Simulation summary

Compound; System; Method; Remark; Result
bare (10-10)-oriented β-Si3N4 surface; Cl atom (bonded to Si of the surface) of reacted SiMe3Cl (split into C3H9Si (on N) and Cl (on Si)), surface coverage 0.76 nm⁻²; r2SCAN+rVV10; other products may be lower; "interatomic distance of the Cl-Si bond (adsorbate to substrate) 2.05 Å; perpendicular height above the outermost heavy atom of the adsorbate-free substrate 2.4 Å"
hydroxylated m-HfO2(001) at a bridging OH coverage of 7.6 nm⁻²; "Cl atom (in Cl5Si2; bonded to Si, and to Hf of the surface) of the adsorbed product of the step O-H* + Si2Cl6 → O-Si(SiCl3)Cl2* + HCl (SiCl3 = trichlorosilyl), surface coverage 0.95 nm⁻²"; r2SCAN+rVV10; the product may have lower forms; "d_Cl-Si 2.15 Å; interatomic distance of the Cl-Hf bond (adsorbate to substrate) 2.92 Å; perpendicular height above the outermost heavy atom of the adsorbate-free substrate 1.5 Å"
bare hexagonal La2O3(0001) surface; Cl atom (bonded to Si, and to La of the surface) of intact adsorbed SiMe3Cl, surface coverage 0.83 nm⁻²; r2SCAN+rVV10; at best metastable, as a reacted form is lower; "d_Cl-Si 2.11 Å; interatomic distance of the Cl-La bond (adsorbate to substrate) 3.22 Å; perpendicular height above the outermost heavy atom of the adsorbate-free substrate 2.7 Å"